{"compound": "amorphous InGaZnO4 of low density (5.24 g/cm³)", "system": "In atom (with a share of the trapped electrons; neighbours O at 2.08, 2.20, 2.25 and 2.32 Å; nearest metal In at 2.74 Å; 4.47 Å from the defect) at interstitial H (charge -1; as a hydroxyl; nearest metals Zn at 2.5 Å, In at 2.7 Å, In at 2.7 Å, Zn at 3.1 Å and In at 3.3 Å)", "method": "LAK ΔSCF on r²SCAN geometries", "remark": "not checked against measurements; a learned potential made the glass; it may ionize in a larger cell; metals trap two of the electrons, and in HSE06 such forms are almost never as stable as charge +1; includes a lasting rearrangement of the glass; without the cell's charged background, about 0.2 eV higher per unit of positive charge", "core-level In 3d binding-energy shift (relative to its element's mean in the defect-free film) [eV]": -0.74}
{"compound": "non-crystalline In–Ga–Zn oxide with [In]:[Ga]:[Zn] = 5:1:3", "system": "In atom (with a share of the trapped electrons; neighbours O at 2.22, 2.22, 2.24 and 2.24 Å; nearest metal In at 2.75 Å; 3.97 Å from the defect) at interstitial H (charge -1; as a hydroxyl; nearest metals Zn at 2.6 Å, In at 2.6 Å, Zn at 3.0 Å, In at 3.0 Å and In at 3.2 Å)", "method": "HSE06 ΔSCF on r²SCAN geometries", "remark": "not checked against measurements; a learned potential made the glass; it may ionize in a larger cell; metals trap two of the electrons, and in HSE06 such forms are almost never as stable as charge +1; includes a lasting rearrangement of the glass; without the cell's charged background, about 0.2 eV higher per unit of positive charge", "core-level In 3d binding-energy shift (relative to its element's mean in the defect-free film) [eV]": -0.42}
{"compound": "non-crystalline In–Ga–Zn oxide with [In]:[Ga]:[Zn] = 1:3:6", "system": "In atom (with a share of the trapped electrons; neighbours O at 2.12, 2.19, 2.27 and 2.44 Å; nearest metal Zn at 3.04 Å; 2.59 Å from the defect) at interstitial H (charge -1; as a hydroxyl; nearest metals Zn at 2.5 Å, Ga at 2.5 Å, In at 2.6 Å, Zn at 2.6 Å and Zn at 2.9 Å)", "method": "r²SCAN ΔSCF", "remark": "not checked against measurements; a learned potential made the glass; metals trap two of the electrons, and in HSE06 such forms are almost never as stable as charge +1; includes a lasting rearrangement of the glass; without the cell's charged background, about 0.2 eV higher per unit of positive charge", "core-level In 3d binding-energy shift (relative to its element's mean in the defect-free film) [eV]": -0.52}
{"compound": "non-crystalline In–Ga–Zn oxide with [In]:[Ga]:[Zn] = 10:1:1", "system": "In atom (with a share of the trapped electrons; neighbours O at 2.13, 2.15, 2.18 and 2.59 Å; nearest metal In at 2.91 Å; 4.44 Å from the defect) at interstitial H (charge -1; as a hydroxyl; nearest metals Ga at 2.4 Å, In at 2.4 Å, Zn at 2.6 Å, In at 2.8 Å and In at 3.1 Å)", "method": "r²SCAN ΔSCF", "remark": "not checked against measurements; a learned potential made the glass; metals trap two of the electrons, and in HSE06 such forms are almost never as stable as charge +1; includes a lasting rearrangement of the glass; without the cell's charged background, about 0.2 eV higher per unit of positive charge", "core-level In 3d binding-energy shift (relative to its element's mean in the defect-free film) [eV]": -0.20}
{"compound": "overlayer of HfO₂ on (001)-oriented InP terminated by indium atoms", "system": "In atom (bonded to 4 P at 2.54 to 2.55 Å; 6.5 Å into the InP from the interface) in a stack", "method": "HSE06 ΔSCF", "remark": "atoms' shifts narrowly missed their lab check; one small model of the interface", "core-level In 3d binding-energy shift (relative to the mean line inside the InP) [eV]": 0.00}
{"compound": "non-crystalline In–Ga–Zn oxide with [In]:[Ga]:[Zn] = 3:1:1", "system": "In atom (with a share of the trapped electrons; neighbours O at 2.11, 2.24, 2.27 and 2.31 Å; nearest metal In at 2.85 Å; 1.9 Å from the defect) at an O vacancy (charge 0; the missing O was bonded to 4 In; nearest metals In at 1.9 Å, In at 2.0 Å, In at 2.6 Å, In at 2.6 Å and In at 3.6 Å)", "method": "HSE06 ΔSCF on r²SCAN geometries", "remark": "not checked against measurements; a learned potential made the glass", "core-level In 3d binding-energy shift (relative to its element's mean in the defect-free film) [eV]": -0.10}
{"compound": "amorphous indium zinc oxide with an atomic In:Zn ratio of 1:1", "system": "In atom (neighbours O at 2.14, 2.15, 2.21, 2.24, 2.28 and 2.31 Å; nearest metal Zn at 3.14 Å; 2.59 Å from the defect) at interstitial H (charge +1; as a hydroxyl; nearest metals Zn at 2.5 Å, In at 2.6 Å, In at 2.6 Å, Zn at 2.6 Å and Zn at 2.9 Å)", "method": "HSE06 ΔSCF on r²SCAN geometries", "remark": "not checked against measurements; a learned potential made the glass; includes a lasting rearrangement of the glass; without the cell's charged background, about 0.2 eV higher per unit of positive charge", "core-level In 3d binding-energy shift (relative to its element's mean in the defect-free film) [eV]": 0.40}
{"compound": "non-crystalline In–Ga–Zn oxide with [In]:[Ga]:[Zn] = 2:1:1", "system": "metal with a share of the trapped electrons at an O vacancy holding one H (charge -1; with two electrons trapped on metals)", "method": "r²SCAN ΔSCF", "remark": "not checked against measurements; a learned potential made the glass; without the cell's charged background, about 0.2 eV higher per unit of positive charge; most sites may ionize in a larger cell; some sites aren't minima in HSE06; some sites include a lasting rearrangement of the glass; most sites are probably less stable than at charge +1", "core-level In 3d binding-energy shift (relative to its element's mean in the defect-free film, mean over 17 sites where that is In) [eV]": -0.46, "core-level In 3d binding-energy shift (relative to its element's mean in the defect-free film, lowest of 17 sites where that is In) [eV]": -0.81, "core-level In 3d binding-energy shift (relative to its element's mean in the defect-free film, highest of 17 sites where that is In) [eV]": -0.14, "core-level In 3d binding-energy shift (relative to its element's mean in the defect-free film, mean over the 4 sites where it's bonded to 3 O) [eV]": -0.51, "core-level In 3d binding-energy shift (relative to its element's mean in the defect-free film, mean over the 10 sites where it's bonded to 4 O) [eV]": -0.40}
{"compound": "amorphous indium gallium oxide with an atomic In:Ga ratio of 1:5", "system": "In atom (with a share of the trapped electrons; neighbours O at 2.14, 2.26, 2.36 and 2.56 Å; nearest metal Ga at 2.58 Å; 4.13 Å from the defect) at interstitial H (charge -1; as a hydroxyl; nearest metals Ga at 2.6 Å, Ga at 2.6 Å, Ga at 2.7 Å, Ga at 2.8 Å and Ga at 2.8 Å)", "method": "LAK ΔSCF on r²SCAN geometries", "remark": "not checked against measurements; a learned potential made the glass; metals trap two of the electrons, and in HSE06 such forms are almost never as stable as charge +1; includes a lasting rearrangement of the glass; without the cell's charged background, about 0.2 eV higher per unit of positive charge", "core-level In 3d binding-energy shift (relative to its element's mean in the defect-free film) [eV]": -0.17}
{"compound": "non-crystalline In–Ga–Zn oxide with [In]:[Ga]:[Zn] = 5:1:6", "system": "In atom (neighbours O at 2.06, 2.06, 2.14, 2.15 and 2.18 Å; nearest metal Zn at 3.18 Å; 2.43 Å from the defect) at interstitial H (charge +1; as a hydroxyl; nearest metals Zn at 2.3 Å, In at 2.4 Å, In at 2.5 Å, Zn at 2.6 Å and In at 3.0 Å)", "method": "HSE06 ΔSCF on r²SCAN geometries", "remark": "not checked against measurements; a learned potential made the glass; without the cell's charged background, about 0.2 eV higher per unit of positive charge", "core-level In 3d binding-energy shift (relative to its element's mean in the defect-free film) [eV]": 0.15}
{"compound": "non-crystalline In–Ga–Zn oxide with [In]:[Ga]:[Zn] = 1:1:2", "system": "In atom (with a share of the trapped electrons; neighbours O at 2.14, 2.14 and 2.29 Å; nearest metal Zn at 2.63 Å; 3.89 Å from the defect) at interstitial H (charge -1; as a hydroxyl; nearest metals Zn at 2.3 Å, Zn at 2.4 Å, In at 2.5 Å, Zn at 2.8 Å and Zn at 3.1 Å)", "method": "LAK ΔSCF on r²SCAN geometries", "remark": "not checked against measurements; a learned potential made the glass; metals trap two of the electrons, and in HSE06 such forms are almost never as stable as charge +1; without the cell's charged background, about 0.2 eV higher per unit of positive charge", "core-level In 3d binding-energy shift (relative to its element's mean in the defect-free film) [eV]": -0.24}
{"compound": "amorphous In-Ga-Zn oxide (In:Ga:Zn = 4:2:3)", "system": "In atom (with a share of the trapped electrons; neighbours O at 2.15, 2.29 and 2.39 Å; nearest metal Zn at 2.67 Å; 1.36 Å from the defect) at an O vacancy (charge 0; the missing O was bonded to 1 In, 1 Ga and 1 Zn; nearest metals In at 1.4 Å, Zn at 1.9 Å, Zn at 2.7 Å, Ga at 3.1 Å and In at 3.4 Å)", "method": "LAK ΔSCF on r²SCAN geometries", "remark": "not checked against measurements; a learned potential made the glass", "core-level In 3d binding-energy shift (relative to its element's mean in the defect-free film) [eV]": -0.23}
{"compound": "all-amorphous Al₂O₃-on-InGaZnO₄ stack", "system": "In atom (bonded to 5 O at 2.16 to 2.38 Å and 1 N at 2.21 Å; bonded to the added N; 1.0 Å into the amorphous InGaZnO4 from the interface) at an O vacancy with added NH (charge 0; 1.2 Å into the amorphous InGaZnO4 from the interface) in a stack", "method": "HSE06 ΔSCF", "remark": "atoms' shifts narrowly missed their lab check; one small model of the interface", "core-level In 3d binding-energy shift (relative to the mean line inside the amorphous InGaZnO4 without the defect) [eV]": -0.27}
{"compound": "amorphous indium gallium oxide with an atomic In:Ga ratio of 1:1", "system": "In atom (with a share of the trapped electrons; neighbours O at 2.12, 2.32, 2.37, 2.42 and 2.51 Å; nearest metal In at 2.93 Å; 1.87 Å from the defect) at an O vacancy holding one H (charge -1; as H on metal; the missing O was bonded to 3 In; nearest metals In at 1.7 Å, In at 1.9 Å, In at 2.4 Å, Ga at 3.4 Å and In at 3.4 Å)", "method": "r²SCAN ΔSCF", "remark": "not checked against measurements; a learned potential made the glass; metals trap two of the electrons, and in HSE06 such forms are almost never as stable as charge +1; without the cell's charged background, about 0.2 eV higher per unit of positive charge", "core-level In 3d binding-energy shift (relative to its element's mean in the defect-free film) [eV]": -0.23}
{"compound": "amorphous In2O3", "system": "metal atom (of those within 4 Å) whose 1s level changes most at an O vacancy (charge +2)", "method": "LAK ΔSCF on r²SCAN geometries", "remark": "not checked against measurements; a learned potential made the glass; without the cell's charged background, about 0.2 eV higher per unit of positive charge; some sites aren't minima in HSE06; some sites include a lasting rearrangement of the glass", "core-level In 3d binding-energy shift (relative to its element's mean in the defect-free film, mean over 16 sites where that is In) [eV]": 0.39, "core-level In 3d binding-energy shift (relative to its element's mean in the defect-free film, lowest of 16 sites where that is In) [eV]": -0.19, "core-level In 3d binding-energy shift (relative to its element's mean in the defect-free film, highest of 16 sites where that is In) [eV]": 0.85, "core-level In 3d binding-energy shift (relative to its element's mean in the defect-free film, mean over the 3 sites where it's bonded to 4 O) [eV]": 0.32, "core-level In 3d binding-energy shift (relative to its element's mean in the defect-free film, mean over the 13 sites where it's bonded to 5 O) [eV]": 0.41}
{"compound": "non-crystalline In–Ga–Zn oxide with [In]:[Ga]:[Zn] = 1:2:1", "system": "In atom (with a share of the trapped electrons; neighbours O at 2.18, 2.22, 2.32 and 2.38 Å; nearest metal Zn at 2.67 Å; 1.62 Å from the defect) at an O vacancy holding one H (charge -1; as H on metal; the missing O was bonded to 3 Ga; nearest metals In at 1.6 Å, Zn at 1.7 Å, In at 2.6 Å, Ga at 2.7 Å and Zn at 3.9 Å)", "method": "LAK ΔSCF on r²SCAN geometries", "remark": "not checked against measurements; a learned potential made the glass; metals trap two of the electrons, and in HSE06 such forms are almost never as stable as charge +1; without the cell's charged background, about 0.2 eV higher per unit of positive charge", "core-level In 3d binding-energy shift (relative to its element's mean in the defect-free film) [eV]": -0.31}
{"compound": "amorphous In-Ga-Zn oxide (In:Ga:Zn = 2:1:3)", "system": "In atom (with a share of the trapped electrons; neighbours O at 2.12, 2.23, 2.29 and 2.51 Å; H at 2.33 Å; nearest metal In at 2.98 Å; 2.1 Å from the defect) at an O vacancy holding one H (charge -1; as H on metal; the missing O was bonded to 2 In and 1 Zn; nearest metals Zn at 1.8 Å, In at 2.1 Å, In at 2.3 Å, In at 3.3 Å and In at 3.4 Å)", "method": "LAK ΔSCF on r²SCAN geometries", "remark": "not checked against measurements; a learned potential made the glass; metals trap two of the electrons, and in HSE06 such forms are almost never as stable as charge +1; includes a lasting rearrangement of the glass; without the cell's charged background, about 0.2 eV higher per unit of positive charge", "core-level In 3d binding-energy shift (relative to its element's mean in the defect-free film) [eV]": -0.14}
{"compound": "zinc blende indium(III) phosphide", "system": "vacancy–H defect pair (V(P)–Hᵢ), charge +2, atom: In with 3 P at 2.50 to 2.51 Å, 3.0 Å from the defect", "method": "PBEsol ΔSCF on r²SCAN geometries", "remark": "such values missed their lab check, which had only other elements; one k-point can split like atoms by about 0.3 eV", "core-level In 3d binding-energy shift (relative to the perfect crystal) [eV]": 0.94}
{"compound": "amorphous indium gallium oxide with an atomic In:Ga ratio of 3:1", "system": "In atom (with a share of the trapped electrons; neighbours O at 2.08, 2.11, 2.29 and 2.32 Å; nearest metal In at 2.84 Å; 2.73 Å from the defect) at interstitial H (charge -1; as a hydroxyl; nearest metals In at 2.6 Å, In at 2.6 Å, In at 2.7 Å, Ga at 2.8 Å and Ga at 2.9 Å)", "method": "HSE06 ΔSCF on r²SCAN geometries", "remark": "not checked against measurements; a learned potential made the glass; it may ionize in a larger cell; metals trap two of the electrons, and in HSE06 such forms are almost never as stable as charge +1; without the cell's charged background, about 0.2 eV higher per unit of positive charge", "core-level In 3d binding-energy shift (relative to its element's mean in the defect-free film) [eV]": -0.10}
{"compound": "non-crystalline In–Ga–Zn oxide with [In]:[Ga]:[Zn] = 4:1:1", "system": "In atom (with a share of the trapped electrons; neighbours O at 2.15, 2.16, 2.30, 2.37 and 2.48 Å; nearest metal In at 2.82 Å; 2.36 Å from the defect) at interstitial H (charge -1; as a hydroxyl; nearest metals In at 2.4 Å, Zn at 2.5 Å, In at 2.5 Å, In at 2.8 Å and In at 2.9 Å)", "method": "r²SCAN ΔSCF", "remark": "not checked against measurements; a learned potential made the glass; metals trap two of the electrons, and in HSE06 such forms are almost never as stable as charge +1; includes a lasting rearrangement of the glass; without the cell's charged background, about 0.2 eV higher per unit of positive charge", "core-level In 3d binding-energy shift (relative to its element's mean in the defect-free film) [eV]": -0.23}
{"compound": "non-crystalline In–Ga–Zn oxide with [In]:[Ga]:[Zn] = 2:2:1", "system": "In atom (neighbours O at 2.09, 2.10 and 2.17 Å; H at 1.75 Å; nearest metal In at 3.42 Å; 1.75 Å from the defect) at interstitial H (charge -1; as H on metal; nearest metals In at 1.7 Å, In at 3.1 Å, In at 3.2 Å, Ga at 3.4 Å and Ga at 3.5 Å)", "method": "r²SCAN ΔSCF", "remark": "not checked against measurements; a learned potential made the glass; usually not the lowest form at this charge; includes a lasting rearrangement of the glass; without the cell's charged background, about 0.2 eV higher per unit of positive charge", "core-level In 3d binding-energy shift (relative to its element's mean in the defect-free film) [eV]": -0.05}
{"compound": "amorphous indium zinc oxide with an atomic In:Zn ratio of 1:2", "system": "In atom (with a share of the trapped electrons; neighbours O at 2.14, 2.16, 2.21 and 2.21 Å; H at 2.37 Å; nearest metal In at 3.00 Å; 2.37 Å from the defect) at an O vacancy holding one H (charge -1; as H on metal; the missing O was bonded to 2 In and 2 Zn; nearest metals Zn at 1.9 Å, Zn at 2.0 Å, In at 2.2 Å, In at 2.4 Å and Zn at 3.3 Å)", "method": "LAK ΔSCF on r²SCAN geometries", "remark": "not checked against measurements; a learned potential made the glass; it may ionize in a larger cell; metals trap two of the electrons, and in HSE06 such forms are almost never as stable as charge +1; without the cell's charged background, about 0.2 eV higher per unit of positive charge", "core-level In 3d binding-energy shift (relative to its element's mean in the defect-free film) [eV]": -0.36}
{"compound": "non-crystalline In–Ga–Zn oxide with [In]:[Ga]:[Zn] = 3:2:1", "system": "In atom (with a share of the trapped electrons; neighbours O at 2.11, 2.15 and 2.20 Å; nearest metal In at 2.80 Å; 2.22 Å from the defect) at an O vacancy holding one H (charge -1; as H on metal; the missing O was bonded to 2 In and 2 Ga; nearest metals Ga at 2.0 Å, In at 2.1 Å, In at 2.2 Å, Ga at 2.2 Å and In at 3.5 Å)", "method": "r²SCAN ΔSCF", "remark": "not checked against measurements; a learned potential made the glass; metals trap two of the electrons, and in HSE06 such forms are almost never as stable as charge +1; without the cell's charged background, about 0.2 eV higher per unit of positive charge", "core-level In 3d binding-energy shift (relative to its element's mean in the defect-free film) [eV]": -0.42}
{"compound": "diamond cubic silicon", "system": "C–In defect pair (C(Si)–In(Si)), charge -1, atom: In with 1 C at 2.31 Å and 3 Si at 2.56 Å, part of the defect", "method": "PBEsol ΔSCF on r²SCAN geometries", "remark": "such values missed their lab check, which had only other elements; one k-point can split like atoms by about 0.3 eV", "core-level In 3d binding-energy shift (relative to In on Si's site at charge -1) [eV]": 0.32}
{"compound": "amorphous indium zinc oxide with an atomic In:Zn ratio of 2:1", "system": "In atom (with a share of the trapped electrons; neighbours O at 2.14, 2.23, 2.23, 2.26 and 2.48 Å; nearest metal Zn at 3.07 Å; 3.73 Å from the defect) at interstitial H (charge -1; as a hydroxyl; nearest metals Zn at 2.6 Å, In at 2.7 Å, In at 2.8 Å, Zn at 2.9 Å and In at 3.1 Å)", "method": "HSE06 ΔSCF on r²SCAN geometries", "remark": "not checked against measurements; a learned potential made the glass; it may ionize in a larger cell; metals trap two of the electrons, and in HSE06 such forms are almost never as stable as charge +1; without the cell's charged background, about 0.2 eV higher per unit of positive charge", "core-level In 3d binding-energy shift (relative to its element's mean in the defect-free film) [eV]": -0.31}
{"compound": "CuAu-I ordered InGaAs₂", "system": "vacancy–H defect pair (V(As)–Hᵢ), In and Ga in alternate (001) planes (the real alloy is mostly random), charge +2, atom: In with 1 H at 2.02 Å and 3 As at 2.61 to 2.66 Å, 2.0 Å from the defect", "method": "r²SCAN ΔSCF", "remark": "such values missed their lab check, which had only other elements; one k-point can split like atoms by about 0.3 eV", "core-level In 3d binding-energy shift (relative to the perfect crystal) [eV]": 0.67, "initial-state part of the In 3d shift (relative to the perfect crystal) [eV]": 0.69, "final-state (screening) part of the In 3d shift (relative to the perfect crystal) [eV]": -0.02}
{"compound": "amorphous In-Ga oxide (In:Ga = 2:1)", "system": "In atom (with a share of the trapped electrons; neighbours O at 2.16, 2.16, 2.22 and 2.24 Å; nearest metal Ga at 2.92 Å; 2.13 Å from the defect) at an O vacancy (charge 0; the missing O was bonded to 1 In and 2 Ga; nearest metals Ga at 2.0 Å, In at 2.1 Å, Ga at 2.3 Å, In at 2.4 Å and In at 3.2 Å)", "method": "LAK ΔSCF on r²SCAN geometries", "remark": "not checked against measurements; a learned potential made the glass", "core-level In 3d binding-energy shift (relative to its element's mean in the defect-free film) [eV]": -0.23}
{"compound": "non-crystalline In–Ga–Zn oxide with [In]:[Ga]:[Zn] = 3:1:2", "system": "In atom (neighbours O at 2.09, 2.13, 2.30 and 2.34 Å; H at 1.74 Å; nearest metal Ga at 3.07 Å; 1.74 Å from the defect) at interstitial H (charge -1; as H on metal; nearest metals In at 1.7 Å, Ga at 2.9 Å, In at 3.0 Å, In at 3.4 Å and In at 3.4 Å)", "method": "LAK ΔSCF on r²SCAN geometries", "remark": "not checked against measurements; a learned potential made the glass; usually not the lowest form at this charge; without the cell's charged background, about 0.2 eV higher per unit of positive charge", "core-level In 3d binding-energy shift (relative to its element's mean in the defect-free film) [eV]": -0.04}
{"compound": "amorphous HfO2 on amorphous In2O3", "system": "In atom (bonded to 5 O at 2.05 to 2.26 Å; 2.8 Å from the defect's centre; 2.4 Å into the amorphous In2O3 from the interface) at an O vacancy with added NH (charge +4; 1.3 Å into the amorphous In2O3 from the interface) in a stack", "method": "r²SCAN ΔSCF on HSE06 geometries", "remark": "atoms' shifts narrowly missed their lab check; one small model of the interface; includes a wider rearrangement of the stack; atoms move off their sites; the passivant doesn't stay bonded at the defect", "core-level In 3d binding-energy shift (relative to the mean line inside the amorphous In2O3 without the defect) [eV]": 0.45}